crystal; case; theory; remark; gas-phase electronic energy component of the Gibbs free energy of activation at 25 °C [kJ mol⁻¹]; continuum solvation component of the Gibbs free energy barrier at 25 °C [kJ mol⁻¹]; zero-point energy contribution to the Gibbs free energy of activation at 25 °C [kJ mol⁻¹]; thermal enthalpy contribution to ΔG‡ at 25 °C [kJ mol⁻¹]; −TΔS‡ at 25 °C [kJ mol⁻¹]
aqueous cleavage of the Sn-O bond of Sn(CH3)(OH)2-OSn(OH)2CH3 (a cluster model of a tin-oxo resist) by acid hydrolysis with H3O⁺; 3 additional explicit water molecules, 1 M etchant, hydrolysis; ωB97M-V/SMD//B3LYP-D4; "this method missed its lab check; rough, as its top isn't a saddle; the metal has fewer neighbors than in many solids, so may react far more easily than its film; the metal may hold too few waters; ωB97M-V's barriers on metals are below measured ones; forms with a further bridge, which can be much lower, were left out"; 66.6; -50.5; -2.5; -1.2; 0.1
Si–O bond cleavage by H3PO4 in the low-k organosilicate cluster model Si(OSiH3)(CH3)2-OSiH3 in aqueous solution; explicit solvation by 3 extra waters, 1 molar etchant, direct channel, not via an adduct; ωB97M-V/SMD//B3LYP-D4; this method missed its lab check; -25.9; 55.1; 3.1; -2.7; 64.4